Simulation summary

GGA-PBEsol gives Ba2ScNbO6 in P4/mmm (remark: doubtful) a hole effective mass mh* harmonically averaged over directions of 1.658 m₀.

GGA-PBE predicts that Sr2HfSnO6 in C2/m (at a pressure of 12 GPa) (remark: doubtful) has a hole effective mass mh* harmonically averaged over directions of 2.138 m₀.

GGA-PBEsol predicts that SnGeN2 in Ima2 (ε_biax = +1.5% in the (001) plane) has a hole effective mass mh* harmonically averaged over directions of 0.579 m₀, an E_strained − E_unstrained of 3.971 meV/atom and an average in-plane normal stress (+ tensile, − compressive) of 3.382 GPa.

r2SCAN+D3(BJ) gives CsCl-type CsAu in Pm-3m (uniaxial strain ∥ [001]: -1.2%) a hole effective mass mh* harmonically averaged over directions of 0.186 m₀, an E_strained − E_unstrained of 0.267 meV/atom and an applied uniaxial stress (σ > 0 for tension) of -0.189 GPa.

PW91 gives ScAlO3 in R3c a hole effective mass mh* harmonically averaged over directions of 1.121 m₀, a GH of 101.4 GPa, a VRH-averaged elastic modulus E of 256.1 GPa, a stiffness matrix element C11 of 366.9 GPa and a stiffness matrix element C12 of 160.6 GPa. In the lab, ScAlO3 (perovskite, Pnma) shows a shear modulus of 140 GPa (isotropic aggregate value).

GGA-PBEsol gives 21R-SiC in R3m (+2% biaxial strain in the (0001) plane) a hole effective mass mh* harmonically averaged over directions of 0.505 m₀, an E_strained − E_unstrained of 14.61 meV/atom and an average in-plane normal stress (+ tensile, − compressive) of 10.95 GPa. As measured, unstrained SiC (4H, P63mc) has a hole mass of 1 m_e (300 K).

rev-vdW-DF2 gives Pb2BiTaO6 in Pmm2 (at a pressure of 3 GPa) (remark: doubtful) a hole effective mass mh* harmonically averaged over directions of 1.566 m₀.

GGA-PBE gives SnSiGe2 in I-42d (ε_biax = +1.5% in the (001) plane) (remark: doubtful: the gap is so narrow that the bands may be inverted) a hole effective mass mh* harmonically averaged over directions of 0.040 m₀.

LDA gives BaCaHfTiO6 in I-4 (at 5 GPa) a hole effective mass mh* harmonically averaged over directions of 1.185 m₀.

LAK predicts that In2GaAlO6 in Cm (ε_biax = -1% in the (001) plane) has a hole effective mass mh* harmonically averaged over directions of 2.322 m₀.

vdW-DF-cx predicts that Sn3Ge3N8 in R3 (remark: doubtful) has a hole effective mass mh* harmonically averaged over directions of 1.698 m₀.

LDA predicts that SnS in Cmcm (constrained to the SnSe lattice) has a hole effective mass mh* harmonically averaged over directions of 0.166 m₀. As measured, unstrained SnS (orthorhombic, Pnma) has a hole mass of 0.95 m_e (density-of-states).

GGA-PBE gives In3GaN4 in C2/m (-1.6% biaxial strain in the (001) plane) (remark: doubtful) a hole effective mass mh* harmonically averaged over directions of 0.873 m₀.

GGA-PBEsol predicts that LiGaMo2O8 in P-1 (ε_biax = -3.6% in the (010) plane) (remark: doubtful: two programs disagree under PBEsol) has a hole effective mass mh* harmonically averaged over directions of 5.064 m₀.

r²SCAN gives LuVS4 in I41/amd (uniaxial [110] strain of -3%, laterally clamped) a hole effective mass mh* harmonically averaged over directions of 1.155 m₀, an E_strained − E_unstrained of 5.843 meV/atom and an applied uniaxial stress (σ > 0 for tension) of -2.487 GPa.

GGA-PBEsol gives HfSiC2 in R3m (remark: doubtful) a hole effective mass mh* harmonically averaged over directions of 1.207 m₀.

mBJ predicts that Sc3TaO7 in C2221 (ε_biax = +1.6% in the (010) plane) has a hole effective mass mh* harmonically averaged over directions of 1.991 m₀.

r²SCAN predicts that TiSiO4 in F-43m (remark: doubtful) has a hole effective mass mh* harmonically averaged over directions of 1.666 m₀.

GGA-PBE gives SiGe in Cm a hole effective mass mh* harmonically averaged over directions of 0.133 m₀.

LDA gives marcasite FeS2 (remark: doubtful) a hole effective mass mh* harmonically averaged over directions of 0.751 m₀.

GGA-PBEsol predicts that Mg2GeSiN4 in I-4 (at a pressure of 10 GPa) has a hole effective mass mh* harmonically averaged over directions of 1.284 m₀.

LDA predicts that Mg5HgS3Te3 in P3m1 has a hole effective mass mh* harmonically averaged over directions of 0.447 m₀.

PW91+U predicts that cubic BaTiO3 in Pm-3m (+0.5% uniaxial strain along [110]) has a hole effective mass mh* harmonically averaged over directions of 1.148 m₀, an E_strained − E_unstrained of 0.189 meV/atom and an applied uniaxial stress (σ > 0 for tension) of 1.330 GPa.

LDA predicts that zircon-type ScPO4 in I41/amd (+0.5% biaxial strain in the (001) plane) has a hole effective mass mh* harmonically averaged over directions of 2.215 m₀, an E_strained − E_unstrained of 0.494 meV/atom and an average in-plane normal stress (+ tensile, − compressive) of 1.564 GPa.